DFT results

compound  space group  case  theory  result  experimental value
Bi₃SbSe₃Te₃  -  neutral vacancy on the Te sublattice (V_Te) (next to 4 Bi and 2 Sb) in a sheet, 20-atom cell, from the pure elements  PET-OMat-S (machine-learned potential)  energy of formation 1.8 eV  -
TaN (tantalum(III) nitride)  No. 189  (101̄0) facet, 7.5 Å film  DFT (PBE)  calculated bandgap energy 0.0 eV  bulk TaN (ε, hexagonal, P-62m): band gap 0 eV (a metal, no gap)
ordered Sc₀.₈Al₀.₂N  No. 71  (010) facet, 6.7 Å film  HSE03  calculated bandgap energy 1.3 eV  -
A15 trimolybdenum silicide  -  -  DFT (r2SCAN)  electronic density of states near the Fermi level (within about 0.4 eV) 0.457 states/eV per atom  -